Within BEEF-vdW, orthorhombic TaTiRu$_{6}$ in Pmm2 (remark: doubtful: it includes the strain energy of another functional's geometry) is found to have a heat of formation of -0.2 eV/atom. A neutral Ge-on-Te antisite (site 6 of 7) in Ge2Sb4STe7 in Pm (28-atom cell) was studied in r2SCAN+rVV10, where its calculated width of the largest electronic gap close to E$_{F}$ equals 0.358 eV and its calculated HOMO-LUMO gap equals 0.000 eV.